First-principles data

Task: estimate the a learned potential result for triclinic Hg<sub>2</sub>FeWO<sub>6</sub> [P-1, triclinic].
Answer: height above the crystal of the lowest other structure that a search finds, as a learned potential alone relaxes both -65 meV per atom

Task: estimate the a learned potential result for Cu2Cr2O7Cl2 [C2/m].
Answer: height above the crystal of the lowest other structure that a search finds, as a learned potential alone relaxes both -18 meV per atom

Q: What does a learned potential give for O1-NiO2 [P-3m1]?
A: The height above the crystal of the lowest other structure that a search finds, as a learned potential alone relaxes both is -15 meV per atom.

Q: What does a learned potential give for CsTiTe2 [C2/m]?
A: The height above the crystal of the lowest other structure that a search finds, as a learned potential alone relaxes both is -20 meV per atom.

Task: estimate the a learned potential result for rhombohedral YFe(BO<sub>3</sub>)<sub>2</sub> [R32, rhombohedral].
Answer: height above the crystal of the lowest other structure that a search finds, as a learned potential alone relaxes both -17 meV per atom

Q: What does a learned potential give for cubic Cs<sub>2</sub>Co<sub>2</sub>O<sub>5</sub> [I2<sub>1</sub>3, cubic]?
A: The height above the crystal of the lowest other structure that a search finds, as a learned potential alone relaxes both is -72 meV per atom.

Task: estimate the a learned potential result for cubic SrTiF<sub>6</sub> [Fm-3m, cubic].
Answer: height above the crystal of the lowest other structure that a search finds, as a learned potential alone relaxes both -18 meV per atom